## Sb4Se3Te3 in P-1, neutral Te vacancy (6-fold site), 30-atom cell, from the pure elements
r2SCAN+D3(BJ) results
remark: doubtful: it includes the strain energy of another functional's geometry
formation energy: 1.51 eV

## Ge3N4 in P31c, V(N) (q = 0) (site 4 of 4), N-rich limit, 28-atom supercell
PBE+D3(BJ) results
remark: doubtful: it includes the strain energy of another functional's geometry
formation energy: 2.65 eV